crystal; system; method; remark; result
amorphous multicomponent oxide with In, Ga and Zn cations in a mole ratio of 3:2:1; "In atom (bonded to 5 O; 3.32 Å from the defect) at an O vacancy with one H 2.9 Å away (charge -1; as H on metal; the missing O was bonded to 1 In, 1 Ga and 2 Zn; the metals nearest to the vacant site are Ga at 1.7 Å, In at 1.9 Å, Zn at 2.2 Å, Zn at 2.3 Å and In at 3.6 Å)"; LAK on r²SCAN geometries; "such values missed their lab check, which had only other elements; a learned potential made the glass; it may ionize in a larger cell; metals trap two of the electrons, and in HSE06 such forms are almost never as stable as charge +1"; quadrupole coupling C_Q of ¹¹⁵In -156 MHz
amorphous InGaO_x (In/Ga = 2/1); In atom (bonded to 5 O at 2.12 to 2.25 Å), quenched, defect-free, sample ID 3; r²SCAN with semicore states; "such values missed their lab check, which had only other elements; a learned potential made the glass; the sign means little, as η is near 1"; quadrupole coupling C_Q of ¹¹⁵In 178 MHz
amorphous InZnO_x (In/Zn = 5/1); "In atom (bonded to 6 O; 3.07 Å from the defect) at interstitial H (charge +1; as a hydroxyl; nearest metals Zn at 2.5 Å, In at 2.6 Å, In at 2.7 Å, In at 2.9 Å and In at 3.1 Å)"; LAK on r²SCAN geometries; "such values missed their lab check, which had only other elements; a learned potential made the glass"; quadrupole coupling C_Q of ¹¹⁵In 149 MHz
amorphous InGaO_x (In/Ga = 1/5); In atom (bonded to 6 O at 2.03 to 2.43 Å), quenched, defect-free, sample ID 8; r²SCAN with semicore states; "such values missed their lab check, which had only other elements; a learned potential made the glass"; quadrupole coupling C_Q of ¹¹⁵In -335 MHz
amorphous In-Ga-Zn oxide (In:Ga:Zn = 1:3:2); "In atom (bonded to 6 O; 3.98 Å from the defect) at interstitial H (charge -1; as H on metal; nearest metals Zn at 1.7 Å, Zn at 1.7 Å, Ga at 2.6 Å, Ga at 3.0 Å and Zn at 3.6 Å)"; LAK on r²SCAN geometries; "such values missed their lab check, which had only other elements; a learned potential made the glass; usually not the lowest form at this charge"; quadrupole coupling C_Q of ¹¹⁵In 268 MHz
amorphous multicomponent oxide with In, Ga and Zn cations in a mole ratio of 3:1:1; "In atom (neighbours O at 2.07, 2.08 and 2.09 Å; H at 1.71 Å; nearest metal Zn at 3.05 Å; 1.71 Å from the defect) at an O vacancy holding one H (charge -1; as H on metal; the missing O was bonded to 3 In and 1 Ga; nearest metals Ga at 1.6 Å, In at 1.8 Å, In at 2.3 Å, In at 2.7 Å and In at 3.4 Å)"; HSE06 on r²SCAN geometries; "such values missed their lab check, which had only other elements; a learned potential made the glass; metals trap two of the electrons, and in HSE06 such forms are almost never as stable as charge +1"; "quadrupole coupling C_Q of ¹¹⁵In -291 MHz; field-gradient asymmetry η 0.19"
amorphous In-Ga-Zn oxide (In:Ga:Zn = 4:1:1); "In atom (bonded to 6 O; 2.68 Å from the defect) (the lower in coupling of 2 such) at interstitial H (charge +1; as a hydroxyl; nearest metals In at 2.6 Å, In at 2.7 Å, In at 2.7 Å, In at 3.0 Å and In at 3.1 Å)"; r2SCAN; "such values missed their lab check, which had only other elements; a learned potential made the glass"; "quadrupole coupling C_Q of ¹¹⁵In -199 MHz; field-gradient asymmetry η 0.11"
amorphous InGaO_x (In/Ga = 3/1); "In atom (bonded to 7 O; to 6 O without the defect; 3.76 Å from the defect) at an O vacancy (charge 0; the missing O was bonded to 2 In and 2 Ga; nearest metals Ga at 1.5 Å, Ga at 1.7 Å, In at 2.5 Å, In at 2.7 Å and In at 3.6 Å)"; HSE06 on r²SCAN geometries; "such values missed their lab check, which had only other elements; a learned potential made the glass"; quadrupole coupling C_Q of ¹¹⁵In 168 MHz
amorphous InZnO_x (In/Zn = 2/1); "In atom (bonded to 6 O; 3.82 Å from the defect) at an O vacancy holding one H (charge -1; as H on metal; the missing O was bonded to 3 In; nearest metals In at 1.9 Å, In at 2.0 Å, In at 2.7 Å, Zn at 3.0 Å and Zn at 3.1 Å)"; LAK on r²SCAN geometries; "such values missed their lab check, which had only other elements; a learned potential made the glass; it may ionize in a larger cell; metals trap two of the electrons, and in HSE06 such forms are almost never as stable as charge +1"; quadrupole coupling C_Q of ¹¹⁵In -93 MHz
amorphous multicomponent oxide with In, Ga and Zn cations in a mole ratio of 2:1:3; "In atom (bonded to 5 O; 2.58 Å from the defect) at an O vacancy (charge +2; the missing O was bonded to 2 In and 2 Zn; nearest metals Zn at 1.8 Å, In at 2.6 Å, Zn at 2.6 Å, In at 2.7 Å and In at 3.4 Å)"; LAK on r²SCAN geometries; "such values missed their lab check, which had only other elements; a learned potential made the glass; includes a lasting rearrangement of the glass"; quadrupole coupling C_Q of ¹¹⁵In 276 MHz
amorphous InGaO_x (In/Ga = 1/1); "In atom (bonded to 5 O; 2.55 Å from the defect) at interstitial H (charge +1; as a hydroxyl; nearest metals Ga at 2.4 Å, Ga at 2.5 Å, In at 2.6 Å, In at 2.6 Å and In at 2.7 Å)"; HSE06 on r²SCAN geometries; "such values missed their lab check, which had only other elements; a learned potential made the glass"; quadrupole coupling C_Q of ¹¹⁵In 328 MHz
amorphous In-Ga oxide (In:Ga = 1:2); "In atom (bonded to 5 O; 3.67 Å from the defect) at interstitial H (charge -1; as a hydroxyl; nearest metals Ga at 2.3 Å, Ga at 2.4 Å, Ga at 2.6 Å, Ga at 3.0 Å and In at 3.3 Å)"; LAK on r²SCAN geometries; "such values missed their lab check, which had only other elements; a learned potential made the glass; metals trap two of the electrons, and in HSE06 such forms are almost never as stable as charge +1"; quadrupole coupling C_Q of ¹¹⁵In 200 MHz
amorphous multicomponent oxide with In, Ga and Zn cations in a mole ratio of 2:3:1; "In atom (bonded to 6 O; to 5 O without the defect; 3.56 Å from the defect) at an O vacancy with one H 2.5 Å away (charge -1; as H on metal; the missing O was bonded to 2 Ga and 1 Zn; the metals nearest to the vacant site are Ga at 1.4 Å, Zn at 1.6 Å, Ga at 2.9 Å, Ga at 3.4 Å and Zn at 3.4 Å)"; HSE06 on r²SCAN geometries; "such values missed their lab check, which had only other elements; a learned potential made the glass; metals trap two of the electrons, and in HSE06 such forms are almost never as stable as charge +1"; quadrupole coupling C_Q of ¹¹⁵In -340 MHz
amorphous multicomponent oxide with In, Ga and Zn cations in a mole ratio of 3:1:2; "In atom (bonded to 5 O and 1 H; to 6 O without the defect; 2.14 Å from the defect) at an O vacancy holding two H (charge 0; as two H on metals; the missing O was bonded to 4 In; nearest metals In at 2.1 Å, In at 2.2 Å, In at 2.5 Å, In at 2.5 Å and Ga at 3.6 Å)"; r2SCAN; "such values missed their lab check, which had only other elements; a learned potential made the glass"; "quadrupole coupling C_Q of ¹¹⁵In 173 MHz; field-gradient asymmetry η 0.55"
amorphous multicomponent oxide with In, Ga and Zn cations in a mole ratio of 4:2:3; "In atom (bonded to 5 O; 3.64 Å from the defect) at an O vacancy holding two H (charge 0; as two H on metals; the missing O was bonded to 1 In, 1 Ga and 2 Zn; nearest metals Ga at 1.6 Å, Zn at 1.9 Å, In at 2.5 Å, Zn at 2.7 Å and Zn at 3.4 Å)"; HSE06 on r²SCAN geometries; "such values missed their lab check, which had only other elements; a learned potential made the glass"; quadrupole coupling C_Q of ¹¹⁵In 242 MHz
amorphous phase of InGaZnO₄ (3 K/ps quench); "In atom (bonded to 6 O; 2.61 Å from the defect) at interstitial H (charge -1; as a hydroxyl; nearest metals Zn at 2.5 Å, In at 2.6 Å, In at 2.7 Å, In at 2.7 Å and In at 2.7 Å)"; HSE06 on r²SCAN geometries; "such values missed their lab check, which had only other elements; a learned potential made the glass; metals trap two of the electrons, and in HSE06 such forms are almost never as stable as charge +1; includes a lasting rearrangement of the glass; the sign means little, as η is near 1"; quadrupole coupling C_Q of ¹¹⁵In -168 MHz
amorphous InZnO_x (In/Zn = 1/3); "In atom (bonded to 5 O; 3.41 Å from the defect) at interstitial H (charge -1; as a hydroxyl; nearest metals Zn at 2.5 Å, Zn at 2.6 Å, Zn at 2.7 Å, Zn at 2.7 Å and Zn at 2.8 Å)"; r2SCAN; "such values missed their lab check, which had only other elements; a learned potential made the glass; it may ionize in a larger cell; metals trap two of the electrons, and in HSE06 such forms are almost never as stable as charge +1; includes a lasting rearrangement of the glass"; "quadrupole coupling C_Q of ¹¹⁵In 238 MHz; field-gradient asymmetry η 0.37"
amorphous InZnO_x (In/Zn = 1/1); "In atom (neighbours O at 2.10, 2.12, 2.18, 2.21, 2.24 and 2.27 Å; nearest metal Zn at 3.14 Å; 3.05 Å from the defect) at interstitial H (charge +1; as a hydroxyl; nearest metals In at 2.6 Å, In at 2.7 Å, In at 2.8 Å, Zn at 3.0 Å and In at 3.1 Å)"; HSE06 on r²SCAN geometries; "such values missed their lab check, which had only other elements; a learned potential made the glass"; "quadrupole coupling C_Q of ¹¹⁵In 158 MHz; field-gradient asymmetry η 0.50"
amorphous In-Ga-Zn oxide (In:Ga:Zn = 1:4:1); "In atom (bonded to 5 O; 3.36 Å from the defect) at interstitial H (charge -1; as a hydroxyl; nearest metals Zn at 2.4 Å, Ga at 2.5 Å, Zn at 2.6 Å, Ga at 2.6 Å and In at 3.1 Å)"; LAK on r²SCAN geometries; "such values missed their lab check, which had only other elements; a learned potential made the glass; metals trap two of the electrons, and in HSE06 such forms are almost never as stable as charge +1; includes a lasting rearrangement of the glass"; quadrupole coupling C_Q of ¹¹⁵In -181 MHz
amorphous In-Zn oxide (In:Zn = 1:2); "In atom (with a share of the trapped electrons; neighbours O at 2.09, 2.19, 2.23 and 2.26 Å; nearest metal Zn at 2.94 Å; 1.9 Å from the defect) at an O vacancy (charge 0; the missing O was bonded to 1 In and 2 Zn; nearest metals Zn at 1.6 Å, Zn at 1.6 Å, In at 1.9 Å, Zn at 3.3 Å and Zn at 3.4 Å)"; r2SCAN; "such values missed their lab check, which had only other elements; a learned potential made the glass"; "quadrupole coupling C_Q of ¹¹⁵In 323 MHz; field-gradient asymmetry η 0.20"